Task: estimate the rev-vdW-DF2 result for the band of the Si-O stretch of OH bonded to Si (mixed with the bend of OH bonded to Si; motion of the slab's own bonds; the higher in wavenumber of 2 such; 5 modes per cell) at the reacting site after the step O-MoOCl3* + H → O-MoOCl2* + HCl (earlier: MoOCl4 binds at O-H and loses Cl as HCl) on alpha-cristobalite SiO2 (101) surface carrying 4.9 × 10¹⁴ single silanols/cm² (1.6 nm² cell) (remark: not checked against measurements; the product may have lower forms).
Answer: I_IR per cell (E ⊥ surface) 6.4 km/mol

Task: estimate the r²SCAN result for an yttrium-on-hafnium substitution next to interstitial copper in baddeleyite-type HfO2 (charge -2, atom: O with 1 Cu at 2.00 Å, 2 Hf at 2.07 to 2.12 Å and 1 Y at 2.31 Å, 2.0 Å from the defect).
Answer: net Bader charge on O in the ground state -1.28 e and change in O Bader charge relative to the perfect crystal 0.02 e

Task: estimate the r²SCAN result for a beryllium-on-gallium substitution next to a sulfur-on-arsenic substitution in CuAu-I ordered GaInAs2 in P-4m2, #115 (In and Ga in alternate (001) planes (the real alloy is mostly random), charge 0).
Answer: mean Bader charge on 2 As atoms at 2.9 Å from the defect centre -0.94 e, As Bader charge (one atom, 3.0 Å from the defect center) -0.94 e, Ga Bader charge (one atom, 3.2 Å from the defect center) 0.76 e, mean Bader charge on 2 In atoms at 3.2 Å from the defect centre 0.79 e, mean Bader charge on 2 As atoms at 4.2 Å from the defect centre -0.69 e and mean Bader charge on 4 In atoms at 4.3 Å from the defect centre 0.70 e

Q: What does r2SCAN with half a core hole give for an O atom (neighbours Ga at 1.85 Å (which has 5 O), Ga at 2.02 Å (5 O), In at 2.09 Å (6 O)) in In-Ga-Zn oxide (amorphous, 2:3:1 metal atomic ratio) (defect-free, quenched sample 2, 1 eV broadening, energy scale calibrated to ZnO's measured peak) (remark: such values missed their lab check; a learned potential made the glass)?
A: The X-ray absorption onset E_onset at the O K edge (0.25 Mb criterion) is 531.71 eV, the O K-edge XAS centroid (528–548 eV) is 538.98 eV, the X-ray absorption peak energy E_p (O K edge, 1st of 4 peaks) is 533.5 eV, the E_peak (O K-edge XAS, 2nd of 4 peaks) is 536.1 eV, the E_peak (O K-edge absorption, peak 3 of 4) is 540.2 eV and the location of the 4th of 4 maxima in the O K-edge absorption cross-section is 543.1 eV.